crystal	symmetry	case	functional	remark	result
Cr3Si-type triniobium aluminide	-	Be_Al, 1 in 8	GGA-PBEsol	-	N(E) within ~0.4 eV of EF 1.249 states/eV per atom
HfZr2	P-62m	Ta_Zr (next to 6 Hf and 6 Zr), 6.25% Ta	HSE	-	N(E) within ~0.4 eV of EF 0.768 states/eV per atom
silicon pyrophosphate	P2_1/c	Ga_Si, 1 in 4	GGA-PBEsol	doubtful	total spin moment ms of the cell 0.448 μB; largest atomic spin magnetic moment 0.033 μB
TaW2MoP4	P-6m2	-	TM	-	N(E) within ~0.4 eV of EF 0.402 states/eV per atom